Sb2SeSTe (P2/m), Hg substituting for Sb (next to 2 S, 1 Se and 3 Te), 6.25% Hg
functional: PBE+D3(BJ)
a-axis length: 7.042 angstrom
cell parameter along the b axis: 4.050 angstrom
unit cell dimension c: 9.746 angstrom
⟨d⟩ from the doped site to its 6 NNs: 3.116 angstrom
lattice volume change on a per-atom basis: -0.383 %

(010) LaNiC2 surface (Amm2), 4.6 Å film
functional: vdW-DF-cx
calculated band gap: 0.00 eV
measured: bulk LaNiC2 (CeNiC2 type, Amm2): band gap 0 eV (a metal, no gap)

Ru2Rh3Co3 (P3m1), Rh-site Zn (site 1 of 3), 16.7% Zn
functional: GGA-PBEsol
maximum spin magnetic moment on a single atom: 1.785 Bohr magnetons

PbTiO3 (R3m)
functional: revPBE
calculated band gap: 2.57 eV

AgSn2 (I4/mmm), (110) surface, 6.8 Å film
functional: PET-MAD-S 1.6 (machine-learned potential)
E_surf: 0.53 J/m²

ScAlO3 perovskite (Pnma), (001) surface, 4.9 Å film
functional: MACE-MPA-0 (machine-learned potential)
E_surf: 1.52 J/m²

(100) RbCuTe surface (P4/nmm), 9.4 Å film
functional: HSEsol
electron affinity (EA): 2.09 eV

GeC (R-3m), (11-20) surface, 4.9 Å film
functional: GGA-PBE
WF: 4.67 eV

rock-salt PbTe (Fm-3m), (001) surface, 6.4 Å film
functional: GGA-PBEsol
electron affinity (EA): 3.31 eV
measured: PbTe (Fm-3m): electron affinity 4.6 eV

SnS2 (Fdd2)
functional: GGA-PBE
V/N: 30.6 Å³ per atom

TiO2(B) (C2/m)
functional: GLLB-SC
calculated band gap: 5.00 eV
measured: band gap 3.0 eV (TiO2 (B), n-type)

(100) Si5CGe4 surface (Imm2), 7.5 Å film
functional: GGA-PBE
electron affinity (EA): 4.66 eV

(111) L12 MnPt3 surface, 4.5 Å film
functional: r²SCAN
remark: doubtful
net magnetization: 1.30 μB/atom

(11-20) L11 PtCu surface, 5.5 Å film
functional: MEAM (force field)
E_surf: 1.96 J/m²

GeBiSbTe4 (R3m), atomically thin sheet, 2 layers
functional: rev-vdW-DF2
remark: doubtful
WF: 5.36 eV

(0001) β-Ge3N4 surface (P63/m), 6.2 Å film
functional: GGA-PBE
calculated minimum direct band gap: 1.070 eV

(11-20) Ga2Al3As3Sb2 surface (R3m), 8.3 Å film
functional: GGA-PBE
electron affinity (EA): 4.10 eV

(010) Ga3AlP2As2 surface (Cm), 7.9 Å film
functional: r²SCAN
remark: doubtful: it includes the strain energy of another functional's geometry
E_surf: 0.82 J/m²

(11-20) CoNiGe2Si2 surface (R3m), 7.8 Å film
functional: GGA-PBEsol
calculated band gap: 0.00 eV

In2Hf2O7 (C2/m)
functional: GGA-PBE
formation energy: -2.53 eV/atom

TiSi (Cmmm)
functional: r²SCAN
density of states within about 0.2 eV of the Fermi energy: 0.523 states/eV per atom
Fermi velocity averaged over the Fermi surface: 4.884 10⁵ m/s

PbCrO4 (Cmmm), (010) surface, 6.7 Å film
functional: GGA-PBEsol
WF: 5.95 eV

CoAg (P-6m2)
functional: DFT-LDA
single-crystal elastic constant C12: 167.8 GPa
single-crystal elastic constant C13: 109.6 GPa
single-crystal elastic constant C33: 270.7 GPa
single-crystal elastic constant C44: 45.26 GPa
maximum spin magnetic moment on a single atom: 1.627 Bohr magnetons

(11-20) RuIr surface (P-6m2), 5.4 Å film
functional: BLYP
density of states within about 0.2 eV of the Fermi energy: 1.591 states/eV per atom